According to r2SCAN-D4/SMD//B3LYP-D4 with no outer waters, the aqueous equilibrium [RuO(OH)4] + C2H2O4 ⇌ [RuO2(C2O4)(H2O)] + 2 H2O (ligand, in any protonation state: oxalate) (remark: not checked against measurements, and ωB97M-V/SMD's mean absolute error on binding constants is 9.3 log units) has a common logarithm of the reaction equilibrium constant at 25 °C of -1.6.
According to transition-state theory on r2SCAN+rVV10, the ligand transfer F* + HI → I* + HF, which hands I to a top La atom (originally bonded to 9 F) on LaF3 (0001) surface (1.33 nm² surface cell) (remark: this method missed its lab check on barriers; a higher saddle may lie on the way; a lower path may exist; other bonds change too; the products lie above the transition state; the saddle may be that of another motion) has a log10 of the rate per empty site in s⁻¹ for gas-phase reactant at 1 Torr crossing the barrier at 350 °C of 4.3, a log10 of the first-order rate constant in s⁻¹ for reaction of the adsorbed reactant at 150 °C of 11.5, a log10 of the first-order rate constant in s⁻¹ for reaction of the adsorbed reactant at 250 °C of 11.6 and a log10 of the first-order rate constant in s⁻¹ for reaction of the adsorbed reactant at 350 °C of 11.7.
According to B3LYP-D4/C-PCM, the intermediate in the aqueous oxidation of the Si-H bond of SiH(SiH3)2-H (a cluster model of silicon) by HO2⁻ (2 further explicit waters, etchant at 1 mol/L, multistep oxidation; at this point: adduct) has a Si-H bond distance (bond to the leaving group) of 1.497 Å, an interatomic distance between Si and O in the new bond of 1.899 Å and a ∠(new ligand–central atom–leaving group) of 90 °.
At the HSE06 (relaxed in HSE06) level, oxygen interstitial (O_i) in a-In-Ga-Zn-O with In:Ga:Zn = 1:2:1 (site average) (remark: a learned potential made the glass; not checked against measurements; it may sooner change its charge at most sites; a lower hop is often missed) shows a lowest single-hop barrier (charge 0, the O-O bond passes to another pair of O) of 1.55 eV.
According to LDA, an α-In2Se3-type monolayer of In2SeTe2 (Te-In-Se-In-Te from the bottom) (in a form with sixfold metals and the middle anion centred (AbCaB), on the polar form's lattice) (remark: not checked against measurements; the gap closes away from the polar form, so it's sensitive to the k-mesh) has a ΔE relative to the polar phase of 265.99 meV per 5-atom cell.
At the r2SCAN+rVV10 level, one Ar atom in amorphous silicon nitride with excess silicon and 13 at.% incorporated H (SiN:H, simulated as Si52N56H16) (at one cell's bottleneck, in a ring of 6 Si and 4 N atoms, centred 1.83 Å from the nearest atom of the undisturbed glass, closest contact Ar to N 2.42 Å) (remark: not checked against measurements; the glass is a bond-switching model) shows an activation energy of permeability (peak of the lowest-barrier path across the glass, gas-phase reference) of 4.96 eV, a bottleneck energy of the easiest diffusion path through the glass, relative to the most stable site of 5.05 eV and a ZPE correction to the permeation barrier of 0.04 eV.
At the r2SCAN level, a Ga atom (bonded to 5 O; 3.01 Å from the defect) at an O vacancy holding two H (charge 0; as two H on metals; the missing O was bonded to 2 In and 1 Ga; nearest metals Ga at 1.7 Å, In at 2.2 Å, In at 2.2 Å, In at 3.6 Å and Ga at 3.7 Å) in amorphous indium gallium oxide with an atomic In:Ga ratio of 1:1 (remark: not checked against measurements; a learned potential made the glass; with the core hole its sign may differ) shows an initial-state Ga 1s core-level binding energy shift relative to the Ga average in the defect-free film of 0.12 eV and an initial-state gallium 1s core-electron binding energy minus that of the same atom without the defect of 0.01 eV.
According to DD-PBE0 on HSE06 geometries, the Ge–Hf complex (Ge_{Zr}–Hf_{Zr}) in baddeleyite (ZrO2) (charge +1, spin 1/2, about C1 symmetry, nucleus: O with 3 Zr at 2.06 to 2.15 Å, 2.62 Å from the atom with the most spin) has a ¹⁷O A_iso of -10.3 MHz, an anisotropic ¹⁷O hyperfine coupling constant b (A∥ = a + 2b) of -13.0 MHz, a nuclear quadrupole coupling constant of ¹⁷O of -0.76 MHz and a N↑ − N↓ in the atom's Voronoi cell of 0.076 electrons.
According to HSE06+D3(BJ), V_O near the a-SiO2/1L-MoS2 interface (4.5 Å into the amorphous SiO2 from interface 1, total charge 0, reaction: Si-Si + H2O → Si-OH + H-Si) (remark: one path at one site in one model; may include a change elsewhere in the stack; the products have a lower arrangement; not checked against measurements) has a final-state energy relative to the isolated neutral site and gas-phase H2O of -1.13 eV.
According to RPBE on r2SCAN geometries, vacancy-assisted Sb migration in TaSi2 (P6_222, No. 180) (Si-substitutional, in a pair with V_Si, rich limits at Δμi = 0 or zero vacancy formation energy, whichever is reached first, without other compounds) (remark: the same calculation in r2SCAN missed its lab check; diffusion in real samples may be far faster) has an Ea for diffusion, equilibrium cv, Ta-rich of 1.65 eV and an Ea for diffusion, equilibrium cv, Si-rich of 2.32 eV.
At the rev-vdW-DF2 level, the band of the umbrella of CH3 bonded to Si (3 modes per cell) at the reacting site before the step O-SiMe3* + AlCl3 → O-AlCl2* + SiMe3Cl (earlier: SiMe3(NMe2) binds at O-H and loses NMe2 as HNMe2) on (101) surface of α-cristobalite SiO2 with 4.9 Q³ silanols/nm² (cell area 1.6 nm²) (remark: not checked against measurements) shows an IR band intensity per simulation cell (electric field along the surface normal) of 17 km/mol.
According to rev-vdW-DF2//r2SCAN+rVV10, the etch step *AlBr2 + *Br → AlBr3(g) (the Al is an adatom, and takes Br from the terrace) on RuAl(110) with 1.0 Br per square nanometre adsorbed on its terrace (1.00 nm² surface cell) (remark: not checked against measurements; its electronic state is in doubt; r2SCAN+rVV10's magnetism here may be an artefact) has an E_des (from the most stable adsorbed form found) of 2.82 eV.
According to r2SCAN ΔSCF on r2SCAN+rVV10 geometries, a Mo atom (in ClMoO2; bonded to 2 O and Cl, and to O of the surface) of reacted MoO2Cl2 (split into ClMoO2 (on O and Ti) and Cl (on Ti)) on bare rutile TiO2(110) (coverage 0.87 per nm²) (remark: its lab check passed, but had no case like this; its calibration, in a metal, may not carry over; other products may be lower; less sure, as electrons probably drifted into a level that the hole pulls down; functionals disagree widely; less sure for a transition metal in a compound) has a binding energy Eb of the molybdenum 3d5/2 level with respect to the vacuum level of the surface without adsorbates (calibrated to one measured line) of 238.43 eV.
According to r2SCAN, interstitial Ta in wurtzite GaN (P63mc) (net spin 0 μB at charge +5 and 1 μB at charge +4) (remark: the same atoms are lower as another defect; an unsure charge correction; such barriers missed their lab check, and real ones can be far lower) has an activation barrier for capture of an electron at charge +5, Marcus model of 0.76 eV, a height of the crossing point above the initial-state minimum in the configuration coordinate diagram, hole capture at q = +4 of 0.11 eV and an Eb (Marcus), hole capture, q = +4 of 0.11 eV.
According to rev-vdW-DF2, H diffusion into the Mo(100) surface (12 H adatoms per cell (15.1 per nm²), the least tightly bound one going from its lowest-energy adsorbed state to its lowest-energy absorbed state up to 2.15 Å deep, the rest staying on the surface) (remark: not checked against measurements) has an overall activation energy (no ZPE) of 1.15 eV, a zero-point vibrational energy (ZPVE) correction to the barrier height of 0.04 eV and an attempt frequency ν0 (T = 300 °C) of 8.2e+12 s⁻¹.
According to binary-encounter-Bethe (BEB) theory on G0W0 levels//ωB97X-D3(BJ), gaseous ZnCpEt (name: (cyclopentadienyl)(ethyl)zinc) (remark: not checked against measurements) has a peak position of the electron-impact ionization cross section of 76 eV.
At the r2SCAN level, TaIr3 (Pm-3m, No. 221) (L1₂ structure) shows a q_Bader(Ir) on the Ir site with 8 Ir and 4 Ta nearest neighbours of -0.59 e and a q_Bader(Ta), 12-fold Ir-coordinated site of 1.77 e.
According to r2SCAN+rVV10, a short-circuited Pd(110)/Hf0.5Zr0.5O2(001)/Pd(110) capacitor with a polar Pca2_1 film (8 cation planes thick, ordered alloy, fcc Pd strained to fit the film, abrupt single-domain model, polarization counted from cubic fluorite, polarized from bottom to top, with one O moved from the film's outermost layer into the electrode at the top interface, one per 79 Å², neutral cell, planes counted from the interface that the polarization points away from) (remark: not checked against measurements; an electrode reconstructed; the defect may be spread over several sites) has an out-of-plane polar offset Δz(cation–anion) at cation plane 2 of 0.28 Å, an out-of-plane polar offset Δz(cation–anion) at cation plane 3 of 0.29 Å, an out-of-plane polar offset Δz(cation–anion) at cation plane 4 of 0.29 Å, an out-of-plane polar offset Δz(cation–anion) at cation plane 5 of 0.29 Å, an out-of-plane polar offset Δz(cation–anion) at cation plane 6 of 0.30 Å and an out-of-plane polar offset Δz(cation–anion) at cation plane 7 of 0.31 Å.
According to rev-vdW-DF2//r2SCAN+rVV10, the reaction Al(NMe2)2* + F* → Al vacancy + AlF(NMe2)2(g) at a top Al atom (originally bonded to 6 F) on α-AlF3(01-12) at its sixfold site (1.92 nm² cell) (remark: not checked against measurements; a state may be metastable) has an etch product desorption energy of 4.29 eV.
At the ωB97X-D3(BJ) level, the transition state of the gas-phase protolysis Rh(MeCp)(chd) + CH3CH2OH → Rh(CH3CH2O)(chd) + MeCpH (singlet path; MeCpH: 1-methylcyclopentadiene, chd: 1,3-cyclohexadiene) shows a Rh-C distance (breaking bond) of 2.34 Å, a Mayer bond index of the breaking Rh···C bond of 0.78, a H-O distance (breaking bond) of 1.31 Å, a Mayer bond index of the breaking H···O bond of 0.33, a length of the forming Rh–O bond of 2.04 Å and a BO_Mayer(Rh–O) of the forming bond of 0.40.
At the r2SCAN with semicore states level, a Zn atom (bonded to 4 O at 1.91 to 2.08 Å) in amorphous gallium zinc oxide with an atomic Ga:Zn ratio of 1:5 (pristine structure from quench run 7) (remark: such values missed their lab check; a learned potential made the glass) shows a ⁶⁷Zn quadrupolar coupling constant C_Q of -25.9 MHz.
According to r2SCAN + T-matrix, Mg at the Hf position in baddeleyite-type HfO2 (q = +1, 1 unpaired spin) (remark: not checked against measurements; the defect's scattering is probably a little low; a charged defect's resonance can depend on the cell's size; leaves out scattering by the defect's spin or reorientation; the host's anharmonic force constants fit less well than usual; rough, as a distortion around the defect is nearly unstable) has a lowest resonant phonon-scattering frequency, sharp or broad, from the scattering phase shifts of 2.1 THz.
According to HSE06//r2SCAN+rVV10, the removal of one surface atom as SrBr2(g) on Br-substituted SrO-terminated tetragonal SrTiO3(001), initially bare, with 0.8 O per nm² each swapped for 2 Br (1.21 nm² surface cell) (remark: not checked against measurements; an upper bound) has a removal energy at the easiest site found, with any ligands taken from the surface of 5.20 eV.
At the r2SCAN level, He at a vacancy trap site in W (Pm-3n, No. 223) (most stable of the nonequivalent W vacancy sites, He neighboring 14 W) shows a Bader charge on He of -0.11 e and a V_Bader(He) of 5.0 Å3.